Within r2SCAN+rVV10, Hf4Zr2C3O2 (C2) (remark: doubtful: it includes the strain energy of another functional's geometry) is found to have an enthalpy of mixing ΔH_mix from the C2/m end members Zr6C3O2 and Hf6C3O2 of -1.287 meV/atom.
Within HISS, a (100)-oriented surface of VPd2 (Immm) (9.4 Å thick film) is found to have a work function φ of 4.23 eV.